Simulation summary

Within DFT-r2SCAN, Ca(N3)2 (Fddd) is found to have a single-axis rms displacement u_rms (Ca, 298 K) of 0.096 angstrom and a single-axis rms displacement u_rms (N, 298 K) of 0.119 angstrom.
Within DFT-r2SCAN, MgGeAs2 (I-42d) is found to have a single-axis rms displacement u_rms (Mg, 298 K) of 0.118 angstrom, a single-axis rms displacement u_rms (Ge, 298 K) of 0.095 angstrom and a single-axis rms displacement u_rms (As, 298 K) of 0.100 angstrom.